Calculated properties

NaLuSe2 in R-3m by r²SCAN+rVV10 -> mean electron mass 0.48 m_e